First-principles data

Task: estimate the SevenNet-l3i5 (machine-learned potential) result for RbK2OCl [P4/mbm].
Answer: enthalpy of formation -1.39 eV atom⁻¹

Q: What does PET-MAD-S 1.6+D3(BJ) (machine-learned potential) give for Be3ZnS3Se [#160]?
A: The enthalpy of formation is -1.10 eV atom⁻¹.

Q: What does r²SCAN give for InAl7N5As3 [#6]?
A: The enthalpy of formation is -0.69 eV atom⁻¹.

Q: What does PBEsol give for Ti5Ru4Al [P4/mmm]?
A: The enthalpy of formation is -0.66 eV atom⁻¹.

Task: estimate the r2SCAN+rVV10 result for Ge2Se3 [#148].
Answer: enthalpy of formation -0.07 eV atom⁻¹

Q: What does MACE-MPA-0 (machine-learned potential) give for Ti2MoAl5 [#47]?
A: The enthalpy of formation is -0.37 eV atom⁻¹.

Q: What does HSE06 give for CO2 [C2] (remark: doubtful: it includes the strain energy of another functional's geometry)?
A: The enthalpy of formation is -0.90 eV atom⁻¹.

Task: estimate the PBEsol result for ScTi5 [P-62m].
Answer: enthalpy of formation 0.03 eV atom⁻¹

Q: What does rVV10 give for Sn4S3Se3Te2 [#156]?
A: The enthalpy of formation is -0.28 eV atom⁻¹.

Q: What does HSE06 give for W7Cu [#12]?
A: The enthalpy of formation is 0.22 eV atom⁻¹.

Task: estimate the OFR2 result for LiSn [#10] (remark: doubtful: it includes the strain energy of another functional's geometry).
Answer: enthalpy of formation -0.33 eV atom⁻¹
Experiment gives LiSn (ζ) a formation enthalpy of -70.2 kJ/mol.

Q: What does SOGGA give for HfPt [#129]?
A: The enthalpy of formation is -0.87 eV atom⁻¹.
In the lab, HfPt (phase not stated) shows a formation enthalpy of -226.7 kJ/mol (crystal structure not reported).

Task: estimate the r2SCAN+rVV10 result for Ti4WRu3 [#123] (remark: doubtful: it includes the strain energy of another functional's geometry).
Answer: enthalpy of formation -0.62 eV atom⁻¹

Q: What does SevenNet-l3i5 (machine-learned potential) give for BaIr2Si2 [#139]?
A: The enthalpy of formation is -0.81 eV atom⁻¹.

Task: estimate the HSE06 result for Mg2AlNbO6 [#87].
Answer: enthalpy of formation -2.72 eV atom⁻¹

Task: estimate the HSE06 result for Ba2Sb2O5 [#14].
Answer: enthalpy of formation -2.05 eV atom⁻¹

Task: estimate the r2SCAN+D3(BJ)-ATM result for In4PAsSb2 [#156].
Answer: enthalpy of formation -0.24 eV atom⁻¹

Task: estimate the HSE06 result for La2Zr2BiPb [#74].
Answer: enthalpy of formation -0.64 eV atom⁻¹

Task: estimate the BEEF-vdW result for PtNi2Co3 [#123].
Answer: enthalpy of formation 0.02 eV atom⁻¹

Q: What does SCAN+rVV10 give for MgZn4Se3Te2 [Cm] (remark: doubtful: it includes the strain energy of another functional's geometry)?
A: The enthalpy of formation is -0.74 eV atom⁻¹.

Q: What does PET-OMat-S (machine-learned potential) give for InMnSn [P4/nmm]?
A: The enthalpy of formation is 0.04 eV atom⁻¹.

Task: estimate the PBEsol result for Y2TiIn2 [#71].
Answer: enthalpy of formation -0.29 eV atom⁻¹

Q: What does PET-OMAD-S (machine-learned potential) give for HfCuAl [Immm]?
A: The enthalpy of formation is -0.31 eV atom⁻¹.

Task: estimate the SCAN+rVV10 result for Ba2SnO4 [#70].
Answer: enthalpy of formation -2.56 eV atom⁻¹

Task: estimate the LAK result for Au5Al [#123].
Answer: enthalpy of formation -0.06 eV atom⁻¹

Q: What does r2SCAN+SOC give for Y4N3 [#139]?
A: The enthalpy of formation is -1.63 eV atom⁻¹.

Task: estimate the RPA@r2SCAN result for chalcopyrite ZnSnN2.
Answer: enthalpy of formation -0.08 eV atom⁻¹

Task: estimate the HSE06 result for Sc3NiCu2 [#123] (remark: doubtful: it includes the strain energy of another functional's geometry).
Answer: enthalpy of formation -0.34 eV atom⁻¹

Task: estimate the PBEsol result for TiCo5S6 [P-31m].
Answer: enthalpy of formation -0.59 eV atom⁻¹

Task: estimate the RPA@r2SCAN result for SrSiF6 [#148].
Answer: enthalpy of formation -3.72 eV atom⁻¹

Task: estimate the LDA result for ScHfZnCd [#99] (remark: doubtful: it includes the strain energy of another functional's geometry).
Answer: enthalpy of formation -0.20 eV atom⁻¹

Q: What does r2SCAN+D3(BJ) give for KInGe2O6 [#15] (remark: doubtful: it includes the strain energy of another functional's geometry)?
A: The enthalpy of formation is -1.95 eV atom⁻¹.